DFT results

DFT-PBE predicts that RuCo2Ni2Si10 [R-3m] (+2% biaxial strain in the (0001) plane) has a density of states N(E) averaged over approximately EF ± 0.4 eV of 0.298 states/eV per atom.

DFT-PBEsol predicts that Ru2CoPtSi8 [R3m] has a density of states N(E) averaged over approximately EF ± 0.4 eV of 0.365 states/eV per atom.